At the RPBE level, a (0001)-oriented surface of CuCo2RhTe6 in No. 162 shows a RPBE-calculated adsorption energy E_ads for CH3 of 0.78 eV. At the RPBE level, a (10-11)-oriented surface of Ni2AuSn4 in No. 166 shows a RPBE-calculated adsorption energy E_ads for CH3 of 0.83 eV.